DFT results

## cubic Cs2RbWF6 [Fm-3m]
r2SCAN-L results
formation energy: -2.47 eV/atom

## trigonal BaMgPd2Zn2 [P-3m1]
GGA-PBEsol results
formation energy: -0.49 eV/atom

## orthorhombic Rb2MgO2 [Ibam]
BEEF-vdW results
formation energy: -1.73 eV/atom

## trigonal Hg4Si3GeTe4 [P3m1]
HSE06 hybrid DFT results
remark: doubtful: it includes the strain energy of another functional's geometry
formation energy: 0.14 eV/atom

## tetragonal cesium azide [P4/mmm]
DFT-LDA results
formation energy: -0.39 eV/atom
measured: CsN3 (I4/mcm): formation enthalpy = -9.92 kJ/mol

## orthorhombic K2Ag2ZrS4 [C222]
r2SCAN meta-GGA results
formation energy: -1.20 eV/atom

## tetragonal Mn3Fe2 [P4/mmm]
OFR2 results
remark: doubtful: it includes the strain energy of another functional's geometry
formation energy: 0.08 eV/atom

## orthorhombic CdSnAsSb [I212121]
GGA-PBEsol results
formation energy: -0.02 eV/atom

## cubic BaSrAuSb [F-43m]
TM results
formation energy: -0.88 eV/atom

## monoclinic Ba3SrAg4Se6 [Cm]
DFT-LDA results
remark: doubtful: it includes the strain energy of another functional's geometry
formation energy: -1.19 eV/atom

## monoclinic Ni4MgSb [C2/m]
r2SCAN meta-GGA results
formation energy: -0.05 eV/atom

## orthorhombic NbV4Ge [Cmmm]
HSE06 hybrid DFT results
formation energy: -0.22 eV/atom

## chalcopyrite BeSiN2 [I-42d]
DFT-LDA results
formation energy: -1.58 eV/atom

## trigonal VMoSSe3 [P3m1]
rVV10 results
formation energy: -0.70 eV/atom

## triclinic AlPOTe3 [P1]
r2SCAN meta-GGA results
formation energy: -0.65 eV/atom

## orthorhombic CsLi2Bi [Pmmn]
WC results
formation energy: -0.58 eV/atom